First-principles data

formula	space group	case	functional	result
Hf2PtGe2	C2/m	Fe substituting for Pt (FePt), dopant: Fe, 25%	DFT (PBEsol)	density of states within about 0.4 eV of the Fermi energy 0.477 states/eV per atom
HfNbV2C4	R3m	-	HSE06 hybrid DFT	density of states within about 0.4 eV of the Fermi energy 0.273 states/eV per atom
Pd3As	P1	-	HSEsol	density of states within about 0.4 eV of the Fermi energy 0.321 states/eV per atom
B2 MnPd	-	In substituting for Mn (InMn), on 1 of 16 sublattice sites	r2SCAN meta-GGA	density of states within about 0.4 eV of the Fermi energy 0.477 states/eV per atom; spin polarization ratio near the Fermi energy -4.38 %; total magnetic moment per cell 4.429 Bohr magnetons; highest spin moment of any atom 4.124 Bohr magnetons